| compound | symmetry | observed | method | result |
|---|---|---|---|---|
| K₄PbO₄ | #2 | - | r2SCAN shifted to the HSE06 gap | n(0) 1.75; high-frequency dielectric constant ε∞ 3.05; n(589 nm) 1.81; birefringence in the long-wavelength limit 0.049; birefringence value (Δn) at λ = 589 nm 0.055; Abbe's number 13 |
| ZnCr₃O(PO₄)₃ | #11 | - | r2SCAN+U shifted to the HSE06 gap | n(0) 1.80; high-frequency dielectric constant ε∞ 3.23; n(589 nm) 1.83; birefringence in the long-wavelength limit 0.049; birefringence value (Δn) at λ = 589 nm 0.053; Abbe's number 36 |
| Ba₃YRhO₆ | #167 | - | r2SCAN shifted to the HSE06 gap | n(0) 2.10; high-frequency dielectric constant ε∞ 4.40; n(589 nm) 2.15; birefringence in the long-wavelength limit 0.099; birefringence value (Δn) at λ = 589 nm 0.114; Abbe's number 26 |
| In₂O₃ | #12 | In2O3 (Ia-3): refractive index 1.95 (at 1250 nm), electronic permittivity 4.5 | r2SCAN shifted to the HSE06 gap | n(0) 2.01; high-frequency dielectric constant ε∞ 4.05; n(589 nm) 2.09; birefringence in the long-wavelength limit 0.022; birefringence value (Δn) at λ = 589 nm 0.010; E_onset (direct absorption, α = 1/μm) 2.67 eV |
| PrH₂Cl | #166 | - | r2SCAN+rVV10 shifted to the HSE06 gap | n(0) 2.17; high-frequency dielectric constant ε∞ 4.72; n(589 nm) 2.31; birefringence in the long-wavelength limit 0.201; birefringence value (Δn) at λ = 589 nm 0.299; E_onset (direct absorption, α = 1/μm) 2.72 eV |
| BeFe₂PaO₆ | #1 | - | r2SCAN+U shifted to the HSE06 gap | n(0) 2.21; high-frequency dielectric constant ε∞ 4.89; n(589 nm) 2.43; birefringence in the long-wavelength limit 0.194; birefringence value (Δn) at λ = 589 nm 0.432; E_onset (direct absorption, α = 1/μm) 1.92 eV |
| Mg2VWO6 | P21/c | - | r2SCAN+U shifted to the HSE06 gap | n(0) 2.42; high-frequency dielectric constant ε∞ 5.86; n(589 nm) 2.17; birefringence in the long-wavelength limit 0.368; birefringence value (Δn) at λ = 589 nm 0.359; E_onset (direct absorption, α = 1/μm) 1.53 eV |
| Pb₂CuCl₆ | #14 | - | r2SCAN+rVV10 shifted to the HSE06 gap | n(0) 2.07; high-frequency dielectric constant ε∞ 4.27; n(589 nm) 2.14; birefringence in the long-wavelength limit 0.063; birefringence value (Δn) at λ = 589 nm 0.091; E_onset (direct absorption, α = 1/μm) 2.72 eV |
| Li5SbS4 | Immm | - | r2SCAN shifted to the HSE06 gap | n(0) 2.54; high-frequency dielectric constant ε∞ 6.45; n(589 nm) 2.86; birefringence in the long-wavelength limit 0.093; birefringence value (Δn) at λ = 589 nm 0.179; E_onset (direct absorption, α = 1/μm) 2.27 eV |
| Pb₂WO₅ | #12 | - | r2SCAN shifted to the HSE06 gap | n(0) 2.09; high-frequency dielectric constant ε∞ 4.35; n(589 nm) 2.15; birefringence in the long-wavelength limit 0.081; birefringence value (Δn) at λ = 589 nm 0.091; Abbe's number 26 |
| CuGeON | #26 | - | r2SCAN shifted to the HSE06 gap | n(0) 2.16; high-frequency dielectric constant ε∞ 4.68; n(589 nm) 2.27; birefringence in the long-wavelength limit 0.214; birefringence value (Δn) at λ = 589 nm 0.302; E_onset (direct absorption, α = 1/μm) 3.16 eV |
| BiCrSe3 | P21/m | - | r2SCAN+rVV10 shifted to the HSE06 gap | n(0) 3.66; high-frequency dielectric constant ε∞ 13.4; n(589 nm) 4.03; birefringence in the long-wavelength limit 0.508; birefringence value (Δn) at λ = 589 nm 0.893; E_onset (direct absorption, α = 1/μm) 0.75 eV |
| CaY₂SnO₆ | #146 | - | r2SCAN shifted to the HSE06 gap | n(0) 1.88; high-frequency dielectric constant ε∞ 3.55; n(589 nm) 1.91; birefringence in the long-wavelength limit 0.041; birefringence value (Δn) at λ = 589 nm 0.043; Abbe's number 43 |
| LiHgVO4 | P-421m | - | r2SCAN+rVV10 shifted to the HSE06 gap | n(0) 2.03; high-frequency dielectric constant ε∞ 4.13; n(589 nm) 2.09; birefringence in the long-wavelength limit 0.069; birefringence value (Δn) at λ = 589 nm 0.080; Abbe's number 24 |
| CsBSe3 | P21/c | - | r2SCAN+rVV10 shifted to the HSE06 gap | n(0) 2.22; high-frequency dielectric constant ε∞ 4.91; n(589 nm) 2.34; birefringence in the long-wavelength limit 0.353; birefringence value (Δn) at λ = 589 nm 0.474; Abbe's number 10 |
| Rb₃K₃CdBr₈ | #166 | - | r2SCAN+rVV10 shifted to the HSE06 gap | n(0) 1.63; high-frequency dielectric constant ε∞ 2.66; n(589 nm) 1.66; birefringence in the long-wavelength limit 0.003; birefringence value (Δn) at λ = 589 nm 0.003; Abbe's number 33 |